First-principles data

Q: What does HSE12s give for Hf₃Zr₃PtPd [R3̄] (periodic 2/2 multilayer)?
A: The mean atomic volume is 20.1 Å³/atom.

Q: What does AM05 give for ZrTiPt₂Ni₂Cd₂ [P4̄m2] (periodic 1/1 multilayer)?
A: The DOS near E_F (about ±0.4 eV) is 0.743 states/eV per atom.

Task: estimate the PBEsol result for AgCuAlGaSe₂Te₂ [P2] (periodic 2/2 multilayer).
Answer: heat of formation -0.36 eV/atom

Task: estimate the PBEsol result for Y₄Zn₂MgAl [P4/mmm] (periodic 1/1 multilayer).
Answer: heat of formation -0.32 eV/atom

Q: What does MGGAC give for Zr₄Co₄NiPd [Pmmn] (periodic 2/2 multilayer)?
A: The DOS near E_F (about ±0.4 eV) is 0.940 states/eV per atom.

Task: estimate the PBEsol result for Ca4Co3Ir3Pb2 [R-3m] (1 + 1 superlattice).
Answer: magnetic moment per atom 0.27 μ_B/atom

Task: estimate the PBEsol result for Ag₃Au₃Sn₂ [Pmn2₁] (periodic 2/2 multilayer) (remark: doubtful).
Answer: DOS near E_F (about ±0.4 eV) 0.274 states/eV per atom

Task: estimate the RPA@r²SCAN result for MoTaO₄ [P2/m].
Answer: heat of formation -2.13 eV/atom